## Ti2NbSnS8 (P2/m)
TPSS results
mean density of states in a window of roughly ±0.4 eV centred on E_F: 0.329 states/eV per atom

## Ta6VFe (Fmmm)
DFT (PBEsol) results
mean density of states in a window of roughly ±0.4 eV centred on E_F: 1.034 states/eV per atom

## NbCo2Ag (Pm-3m)
DFT (r2SCAN) results
mean density of states in a window of roughly ±0.4 eV centred on E_F: 0.724 states/eV per atom
relative energy vs. Fm-3m ordering: -14.12 meV per atom

## Cr2NiAu (P4/mmm), +2.4% uniaxial deformation along [110], cell otherwise fixed
hybrid DFT (HSE06) results
mean density of states in a window of roughly ±0.4 eV centred on E_F: 0.377 states/eV per atom
near-E_F spin polarization: -10.12 %
largest atomic spin magnetic moment: 3.934 Bohr magnetons

## SnIn4Te7 (P-3m1)
DFT-LDA results
mean density of states in a window of roughly ±0.4 eV centred on E_F: 0.391 states/eV per atom

## Ni8As2P (C2/m), +1.6% (001) biaxial strain
DFT (PBEsol) results
mean density of states in a window of roughly ±0.4 eV centred on E_F: 0.559 states/eV per atom
total energy per atom referenced to zero strain: 3.914 meV per atom
mean biaxial stress (tension positive): 3.346 GPa

## In4NP2Sb (P3m1), P3m1 atomic arrangement with 30% mixed pairs
hybrid DFT (HSE06) results
mean density of states in a window of roughly ±0.4 eV centred on E_F: 0.084 states/eV per atom

## TiCu3Al2 (P63/mmc)
DFT (PBEsol) results
mean density of states in a window of roughly ±0.4 eV centred on E_F: 0.465 states/eV per atom
modulus of rigidity (Hill average): 64.89 GPa
isotropic Young's modulus in the Voigt–Reuss–Hill (VRH) scheme: 168.4 GPa
C11: 244.4 GPa
C12: 118.4 GPa
C13: 73.52 GPa

## Pt5Ni7 (P2)
DFT (PBEsol) results
mean density of states in a window of roughly ±0.4 eV centred on E_F: 1.468 states/eV per atom
near-E_F spin polarization: -46.13 %
largest atomic spin magnetic moment: 0.785 Bohr magnetons

## TaW3Se6Te2 (P-6m2)
DFT (r2SCAN) results
remark: doubtful: the average over energy may be far from the value at the Fermi level itself, and can even change the other way
mean density of states in a window of roughly ±0.4 eV centred on E_F: 0.257 states/eV per atom

## Zr2NbW8 (C2/m), under 6 GPa pressure
optPBE-vdW results
mean density of states in a window of roughly ±0.4 eV centred on E_F: 0.637 states/eV per atom

## Zr2Ti3Ge4 (P21/c), +1.6% (001) biaxial strain
DFT (PBEsol) results
mean density of states in a window of roughly ±0.4 eV centred on E_F: 0.619 states/eV per atom
total energy per atom referenced to zero strain: 7.330 meV per atom
mean biaxial stress (tension positive): 4.747 GPa

## Mo2WSnS8 (Amm2)
rVV10 results
mean density of states in a window of roughly ±0.4 eV centred on E_F: 0.404 states/eV per atom

## TaNiPt (C2/m), +1% (001) biaxial strain
optPBE-vdW results
mean density of states in a window of roughly ±0.4 eV centred on E_F: 0.507 states/eV per atom

## Nb4V4Ru4Al3Ga (P-43m), in the Nb4Mn4Ru4Al3Ga lattice
DFT (PBEsol) results
mean density of states in a window of roughly ±0.4 eV centred on E_F: 0.595 states/eV per atom
near-E_F spin polarization: 3.45 %
largest atomic spin magnetic moment: 1.881 Bohr magnetons

## UWB4 (Cmmm), +2% biaxial strain in the (001) plane
hybrid DFT (HSE06) results
mean density of states in a window of roughly ±0.4 eV centred on E_F: 0.275 states/eV per atom
near-E_F spin polarization: -5.92 %